{"formula": "Hf2IrCo2", "case": "(100) surface slab, thickness: approx. 10 Å, indexing: ordered cell, substitution: Fe for outermost Co", "xc": "r²SCAN", "electronic density of states near the Fermi level (within about 0.2 eV) [states/eV per atom]": 0.786, "spin polarization around the Fermi energy [%]": -12.83, "maximum local spin moment [Bohr magnetons]": 2.979}
{"formula": "Hf2Ta3NbC6", "sg": "P-1", "case": "neutral C interstitial, 24-atom cell, from the pure elements", "xc": "DFT-LDA", "remark": "doubtful: it includes the strain energy of another functional's geometry", "defect formation enthalpy ΔH_f [eV]": 4.66}